Calculated properties

At the DFT-r2SCAN level, Pt3Si [No. 140] shows a ρ of 17.29 g/cm³, a cohesive energy Ec of 5.92 eV atom⁻¹ and a density of states at the Fermi level of 0.19 per eV per atom. In experiments on Pt3Si (α, low-temperature, GePt3 type, C2/m), the density is 17.56 g/cm³.
At the r2SCAN+rVV10 level, WOBr4 [No. 79] shows a ρ of 5.49 g/cm³, a decomposition energy (negative if stable) of -31 meV per atom and a cohesive energy Ec of 3.86 eV atom⁻¹.